## amorphous InGaZnO4 of low density (4.75 g/cm³), Ga atom (neighbours O at 1.81, 1.89 and 1.97 Å; H at 1.53 Å; nearest metal In at 3.09 Å; 1.53 Å from the defect) at interstitial H (charge -1; as H on metal; nearest metals Ga at 1.5 Å, Ga at 3.2 Å and In at 4.0 Å)
HSE06 ΔSCF on r2SCAN geometries results
remark: not checked against measurements; a learned potential made the glass; usually not the lowest form at this charge; without the cell's charged background, about 0.2 eV higher per unit of positive charge
Ga 2p chemical shift in binding energy, referenced to the average of all Ga sites in the defect-free film: -0.06 eV